| compound | system | functional | remark | result |
|---|---|---|---|---|
| H2O* → OH* + H* on Co(0001) | - | harmonic transition-state theory on rev-vdW-DF2 | this method missed its lab check on barriers | log10 kf(200 °C) in s⁻¹ 4.8; log10 kf(300 °C) in s⁻¹ 6.1; log10 kf(400 °C) in s⁻¹ 7.0; log10(k_rev/s⁻¹) at 300 °C, per site at unit coverages 0.7; log₁₀ of the surface reaction probability per collision from the gas phase at 300 °C -5.3 |
| conversion of adsorbed CHCHCHCCHCHC and adsorbed oxygen into adsorbed CCHCHCCHCHC and adsorbed OH on Rh(211) | - | harmonic transition-state theory on RPBE//rev-vdW-DF2 | - | log10(kf/s⁻¹) at 200 °C, per site at unit coverages -3.7; log10(kf/s⁻¹) at 300 °C, per site at unit coverages -0.8; log10(kf/s⁻¹) at 400 °C, per site at unit coverages 1.2; log10(k_rev/s⁻¹) at 300 °C, per site at unit coverages -6.9 |
| the reaction CH3C(C)CH3* + O* → CH3C(C)CH2* + OH* on W(110) | - | harmonic transition-state theory on RPBE//rev-vdW-DF2 | - | log10(kf/s⁻¹) at 200 °C, per site at unit coverages 0.5; log10(kf/s⁻¹) at 300 °C, per site at unit coverages 2.7; log10(kf/s⁻¹) at 400 °C, per site at unit coverages 4.3; log10(k_rev/s⁻¹) at 300 °C, per site at unit coverages 9.9 |
| reaction cyclo[C(CCH)CHCHCHCHCH]* → cyclo[C(CCH)CCHCHCHCH]* + H* on Mo(110) precovered with 10.7 O per nm² | simulation cell of 1.12 nm² in the surface plane | harmonic transition-state theory on RPBE//rev-vdW-DF2 | the layer rearranges into a higher form than its reference, and a lower one may exist; the layer has a lower arrangement that the search missed | log10 kf(200 °C) in s⁻¹ 0.6; log10 kf(300 °C) in s⁻¹ 2.8; log10 kf(400 °C) in s⁻¹ 4.3 |